First-principles data

[r²SCAN] BaUO2(PO4)F [P21/c]: EFG V_zz (Ba) = 10.0 ×10²¹ V/m², asymmetry parameter of the electric field gradient at Ba = 0.68, modulus of the barium nuclear quadrupole coupling e²Qq/h = 57.1 MHz, highest-frequency Ba NQR line = 30.7 MHz, EFG V_zz (U) = 96.8 ×10²¹ V/m², asymmetry parameter of the electric field gradient at U = 0.32
[r²SCAN] NiIrSn4 intermetallic [P4/mmm, tetragonal]: EFG V_zz (Ni) = -0.83 ×10²¹ V/m², asymmetry parameter of the electric field gradient at Ni = 0.00, modulus of the nickel nuclear quadrupole coupling e²Qq/h = 3.26 MHz, highest-frequency Ni NQR line = 1.63 MHz, EFG V_zz (Sn) = 3.92 ×10²¹ V/m², asymmetry parameter of the electric field gradient at Sn = 0.94
[r²SCAN] La4NiPd intermetallic [P4/mcc, tetragonal]: EFG V_zz (La) = 12.7 ×10²¹ V/m², asymmetry parameter of the electric field gradient at La = 0.65, modulus of the lanthanum nuclear quadrupole coupling e²Qq/h = 63.4 MHz, highest-frequency La NQR line = 13.0 MHz, EFG V_zz (Ni) = 0.41 ×10²¹ V/m², asymmetry parameter of the electric field gradient at Ni = 0.00
[r²SCAN] La2Rh2Sb [P4/mbm]: EFG V_zz (Sb) = -15.6 ×10²¹ V/m², asymmetry parameter of the electric field gradient at Sb = 0.00, modulus of the antimony nuclear quadrupole coupling e²Qq/h = 205 MHz, highest-frequency Sb NQR line = 61.5 MHz